Calculated properties

Formula	System	Theory	Remark	Result
H-Si(100) surface (2×1, 1 H on each dimer atom)	etch step (*Si)2(*SiH)CH + HCl(g) → (*Si)2CH2 + *SiHCl (HCl breaking the C-Si dimer bond; C in place of the reacting Si atom), 1.18 nm² cell	HSE06-D3(BJ)//r²SCAN+rVV10	its k-points omit Γ, so the gap may be too wide	computed gap of the thin slab with its surface states (before the step) 2.08 eV; highest occupied level of the slab (before the step, relative to vacuum) -5.43 eV; lowest unoccupied level of the slab (before the step, relative to vacuum) -3.35 eV; computed gap of the thin slab with its surface states (at the transition state) 2.16 eV; computed gap of the thin slab with its surface states (with the products adsorbed) 2.16 eV
hydroxylated (101) face of α-cristobalite (SiO2) bearing 4.9 Q³ silanols per nm²	etch step (*O)3SiH + H2O(g) → (*O)3Si(OH) + H2(g) (H2O replacing H), 1.63 nm² cell	HSE06-D3(BJ)//r²SCAN+rVV10	-	computed gap of the thin slab with its surface states (before the step) 7.73 eV; highest occupied level of the slab (before the step, relative to vacuum) -9.00 eV; lowest unoccupied level of the slab (before the step, relative to vacuum) -1.27 eV; computed gap of the thin slab with its surface states (at the transition state) 7.05 eV; computed gap of the thin slab with its surface states (after the step, with any gaseous product gone) 7.75 eV; highest occupied level of the slab (after the step, with any gaseous product gone, relative to vacuum) -9.19 eV